formula, system, theory, remark, result
"aminated monoclinic HfO2(001), with 3.8 bridging NH2 and 3.8 bridging OH per nm², then modified (NH2 replaced by Br: 2.8 per nm²)", "recoil ejection of Br from the surface, Br bonded to 2 Hf atoms of the slab and 0.15 Å lower than the highest atom, initial velocity along the outward normal, 1.06 nm² supercell, T = 0 K", HSE06 on r²SCAN geometries, not checked against measurements, rigid dissociation energy for loss of neutral Br (no atoms relaxed) 4.79 eV
pristine amorphous Al2O3 surface, "recoil ejection of O from the surface, O bonded to 3 Al atoms of the slab and 0.71 Å lower than the highest atom, initial velocity along the outward normal, 1.11 nm² supercell, T = 0 K", r²SCAN+rVV10 on r²SCAN geometries, not checked against measurements; a learned potential made the glass, rigid dissociation energy for loss of neutral O (no atoms relaxed) 9.27 eV
Si(110) with an on-top H monolayer (one per top Si) plus an additional 3.2 HF per nm², "recoil ejection of SiF3 from the surface, T = 0 K, supercell area 1.25 nm², outward normal recoil of the whole SiF3 species, with its Si atom 0.97 Å deeper than the topmost atom and 1 Si–Si bond to the surface", r²SCAN+rVV10 on r²SCAN geometries, the same calculation in r2SCAN missed its lab check on differences between elements' cohesive energies, unrelaxed removal energy of neutral SiF3 (all atoms fixed) 3.44 eV
(2×1)-reconstructed Si0.5Ge0.5(100) surface with every dimer atom capped by a single H, "recoil ejection of GeH from the surface, 1.22 nm² cell, 0 K, initial velocity along the outward normal given to the whole GeH unit, which is anchored by 3 Ge-Si bonds and whose Ge sits 1.49 Å below the top atom", r²SCAN+rVV10 on r²SCAN geometries, not checked against measurements, unrelaxed removal energy of neutral GeH (all atoms fixed) 6.60 eV
GaN(0001) surface with F at three-quarter coverage with respect to the top Ga layer, "recoil ejection of F from the surface, F bonded to 2 Ga atoms of the slab and 0.50 Å lower than the highest atom, initial velocity along the outward normal, 1.05 nm² supercell, T = 0 K", PBEsol on r²SCAN geometries, not checked against measurements, rigid dissociation energy for loss of neutral F (no atoms relaxed) 6.03 eV
"initially bare Al(111), then modified (added F: 10.9 per nm²)", "recoil ejection of F from the surface, kick along the outward normal to the F atom, which has 1 F-Al bond to the surface and is outermost, 0.83 nm² cell at 0 K", RPBE on r²SCAN geometries, the same calculation in r2SCAN missed its lab check on differences between elements' cohesive energies, rigid dissociation energy for loss of neutral F (no atoms relaxed) 6.73 eV